DFT (PBEsol) run on GaAlBP3 [P3m1] finished: hole mass (harmonic mean over directions) = 0.273 m_e, shear modulus (Hill average) = 60.24 GPa, Young's modulus (Hill average) = 150.2 GPa, elastic constant C11 = 174.1 GPa, elastic constant C12 = 52.01 GPa
DFT (r2SCAN) run on CsRb2BiF6 [R3], -1% biaxial strain in the (0001) plane finished: energy relative to the unstrained cell = 0.684 meV/atom, mean in-plane stress, positive in tension = -0.455 GPa
DFT (r2SCAN) run on AuMgRbSe₂ [P2/c, #13] finished: mean distance from the Rb site to its 12 nearest neighbours = 3.828 Å
evGW0@r2SCAN run on calcite CaCO3 [R-3c], +1.5% biaxial strain in the (10-10) plane finished: computed smallest direct gap = 8.699 eV